First-principles data

Calculations on Co₃Ni₄Pt (Pmmm, No. 47) with r²SCAN yield a cell volume per atom of 11 A^3/atom. With r2SCAN+rVV10, we obtain for NiMo₃Te₄ (P-1, No. 2) a cell volume per atom of 23 A^3/atom.